Computed values

[r2SCAN+D3(BJ)] triclinic C34H20F4O2 in P-1, at 6 GPa (remark: doubtful): average electron effective mass = 1.98 m0
[HSE06+D3(BJ)] C4O6 in P21/c: average electron effective mass = 0.73 m0
[PBEsol] monoclinic Na2Li2MgZnTe4 in Cm: average electron effective mass = 0.16 m0
[PBEsol] triclinic Ag3AuCd2O8 in P-1, biaxially strained by -1.2% in the (010) plane: average electron effective mass = 3.41 m0
[MGGAC] orthorhombic Na2ZnBr4 in Cmmm, biaxially strained by +1% in the (001) plane: average electron effective mass = 0.49 m0
[PBEsol] KZnInCl6 in P312: average electron effective mass = 0.63 m0
[vdW-DF2] tetragonal Ba2Al2O5 in P4/mmm, at 5 GPa: average electron effective mass = 0.42 m0
[PBEsol] Mg3CdF8 in Cmmm, +3% biaxial strain in the (100) plane, other dimensions held: average electron effective mass = 0.56 m0
[r2SCAN+D3(BJ)-ATM] triclinic C7H5NO5 in P-1, biaxially strained by +0.75% in the (001) plane: average electron effective mass = 3.57 m0
[PBEsol] Sc2VPO8 in I-4m2: average electron effective mass = 1.56 m0
[PBEsol] Sr2ZrTiO6 in P21/c: average electron effective mass = 0.71 m0
[HISS] monoclinic C6H10S2 in P21/c, ε_biax = +1.5% in the (001) plane, all other strains zero: average electron effective mass = 0.85 m0
[LDA] Hg6TeS3Se2, sheet, +2.4% biaxial strain in its plane: average electron effective mass = 0.22 m0
[TASK] triclinic C6H16Al2Cl4N2 in P-1: average electron effective mass = 0.95 m0
[PBEsol] tetragonal GdAgOSe in P4/nmm: average electron effective mass = 0.19 m0
[HSE06] NaLiWO4 in I-4, on the lattice of NaLiCrO4 (remark: doubtful): average electron effective mass = 1.69 m0